At the r2SCAN+U+rVV10 level, MnNa2Br4 in Cmmm shows an enthalpy of formation of -1.56 eV atom⁻¹.
At the r2SCAN+rVV10 level, PdRb4C16Cl6 in Cm shows an enthalpy of formation of -0.75 eV atom⁻¹.
At the DFT (r2SCAN) level, Cr2F5 in P-1 shows an enthalpy of formation of -2.89 eV atom⁻¹.
According to r2SCAN+D4, CuBrCl in Cmc21 has an enthalpy of formation of -0.59 eV atom⁻¹.
According to r2SCAN+rVV10, RuMnSr2O6 in I4/m has an enthalpy of formation of -2.40 eV atom⁻¹.
At the r2SCAN+U level, NaNiSO4F in C2/c shows an enthalpy of formation of -1.92 eV atom⁻¹.
According to DFT (r2SCAN), Pt3LaSi in P4mm has an enthalpy of formation of -1.18 eV atom⁻¹.
According to DFT (r2SCAN), K3CO3F in R-3c has an enthalpy of formation of -2.17 eV atom⁻¹.